As$_{4}$Br$_{2}$F$_{4}$Ir$_{4}$Sr$_{5}$ in I4/mmm
functional: r2SCAN meta-GGA
calculated density: 7.64 g/cm3
energy relative to competing phases: 1 meV/atom
cohesive energy E$_{c}$: 5.02 eV/atom
electronic density of states at the Fermi level N(E$_{F}$): 0.23 per eV per atom

Nb$_{5}$O$_{30}$V$_{7}$ in P2
functional: r2SCAN+rVV10
calculated density: 4.09 g/cm3
energy relative to competing phases: 23 meV/atom
cohesive energy E$_{c}$: 6.34 eV/atom